First-principles data

* [WO2(C4H4O6)(OH)]⁻ dissolved in water, distorted octahedral, singlet, ligand bound by 1 alcohol O and 2 carboxyl O, protonated at alcohol O and carboxyl O; ligand, in any protonation state: L-tartrate: ωB97M-V/SMD//B3LYP-D4 with no outer waters Wiberg bond order from W to the ligand's alcohol O 0.70, minimum Wiberg bond order between W and a carboxyl O of the ligand 0.12, W–O(ligand carboxyl) Wiberg bond order (max.) 0.33, lowest tungsten–oxido Wiberg bond order 1.61, largest Wiberg index of the W–oxido bonds 1.63, Wiberg bond order of the W–hydroxide bond 0.79
* [WO2(C6H6O7)(OH)]⁻ dissolved in water, distorted octahedral, singlet, ligand bound by 1 alcohol O and 2 carboxyl O, protonated at carboxyl O ×2; ligand, in any protonation state: citrate: ωB97M-V/SMD//B3LYP-D4 with no outer waters Wiberg bond order from W to the ligand's alcohol O 0.70, minimum Wiberg bond order between W and a carboxyl O of the ligand 0.15, W–O(ligand carboxyl) Wiberg bond order (max.) 0.32, lowest tungsten–oxido Wiberg bond order 1.61, largest Wiberg index of the W–oxido bonds 1.62, Wiberg bond order of the W–hydroxide bond 0.78